Calculated properties

Formula; Symmetry; Method; Remark; net magnetization [μB per atom]
BaBiBS4; C2/m; r2SCAN+rVV10; -; 0.00
BaBi3Fe3TiO12; P1; r²SCAN; -; 0.00
Pt2Cu13; P-1; r²SCAN; -; 0.00
CuZn35O36; P3m1; r²SCAN; the magnetic order is undecided; 0.01
InSbS3; Cmc21; rev-vdW-DF2; -; 0.00
KPrO2; R-3m; r²SCAN; 4f moments left out; 0.00
Cu4Hg8Ga3TaS16; I-4; r²SCAN; -; 0.00
NaNi5Ge3; Cmcm; r²SCAN; -; 0.00
Ba3PtGa2; Pnma; r²SCAN; -; 0.00
SrCu4Ga2; I4/mcm; r²SCAN; -; 0.00
Co3Sn5Ge; C2/m; r²SCAN; -; 0.21
Ag2HgSiSe3S; Cm; r2SCAN+rVV10; -; 0.00
La8Ga7RhO24; P-1; HSE06; -; 0.00
ScNi4As2; P42/mnm; r²SCAN; -; 0.00
Ru3Os2ZnSi4; P4/mmm; r²SCAN; -; 0.00
Sc4TiN4; I4/m; r2SCAN+rVV10; -; 0.00
ScSbTe3; R3m; r2SCANh; -; 0.00
AcNiAl; P213; r²SCAN; -; 0.00
GeAsTe3; P21/m; HSE06+D3; -; 0.00
Th2AgZn3; Pmm2; r2SCAN+rVV10; -; 0.00
Al2Te4O11; P21/c; r2SCAN+rVV10; -; 0.00
Sc2In2N; R-3m; r2SCAN+rVV10; -; 0.00
Li2ZrN2; P-3m1; LDA; -; 0.00
FeRh6In3; P21/m; r²SCAN; -; 0.00
Lu(ClO4)3·3H2O; P-1; r2SCAN+rVV10; -; 0.00
SnGe4Te4Se; R3m; HSE06+D3; -; 0.00
CaMg2Sb2; P-3m1; HSE06; -; 0.00
Cu2CdSiTe2Se2; C2; r2SCAN+rVV10; -; 0.00
Ta6W5Rh; Immm; r2SCAN+rVV10; -; 0.00
Sr3Ga2O6; R-3c; HSEsol; -; 0.00
Mg2Pd2Si; Immm; r²SCAN; -; 0.00
Er2B4C; Immm; r²SCAN; 4f moments left out; 0.00